orthorhombic Fe6Sr4O13 in Iba2
functional: r²SCAN+U
bulk/shear modulus ratio: 2.17
longitudinal wave speed cL: 6.32 km/s
transverse speed of sound: 3.37 km/s
Debye velocity: 3.77 km/s
Debye temperature TD: 481 K
κL,min: 1.3 W m⁻¹ K⁻¹

monoclinic As2Te3
functional: r²SCAN+rVV10
energy offset between the first and second valence bands: 0.19 eV